At the PBEsol level, a neutral C-on-Si antisite (site 3 of 3) in ZrSi2C3 [Pmm2] (24-atom cell, from the pure elements) shows a defect formation enthalpy ΔH_f of 4.8 eV.
According to PET-OMAD-S (machine-learned potential), Ag2HgGeTe3S [P1] has a V/N of 29 Å³ per atom.
According to r2SCAN+rVV10, the Rb2NiBr4Cl2(101) surface [I4/mmm] (11.6 Å film) has an EA of 5.9 eV.
According to PBEsol, Bi substituting for Te (next to 2 Cd and 2 Mg) in Mg3CdTe4 [P-4m2] (1 in 16) (remark: doubtful) has a M_tot per cell of 0.333 μ_B and a largest on-site spin moment of 0.101 μ_B.